DFT results

Hf3Au5 (P4/mmm), (110) surface, 12.4 Å film
functional: r²SCAN+rVV10
work function: 4.6 eV

BiSn5Se6(010) (C2/m, #12), 6.2 Å thin film
functional: HSE12
remark: doubtful
work function: 4.1 eV

NbW2Mo4 (Fmmm), (110) surface, 3.9 Å film
functional: r²SCAN+SOC
work function: 4.2 eV

rutile ruthenia(100), 11.2 Å thin film
functional: DFT (r2SCAN)
work function: 5.8 eV
expt.: RuO2 (P42/mnm): work function = 5 eV (approximate, electrode)

TiNb2Ru3 (P-3m1), (10-10) surface, 7.6 Å film
functional: r²SCAN+SOC
work function: 3.9 eV

Sr2RhZn (R3m), (11-20) surface, 8.6 Å film
functional: DFT (PBEsol)
work function: 2.8 eV

InZn2Y8(010) (C2/m, #12), 7.7 Å thin film
functional: DFT (PBEsol)
work function: 3.3 eV

WTa2C3(001) (I4/mmm, #139), 6.6 Å thin film
functional: DFT (LDA)
work function: 4.1 eV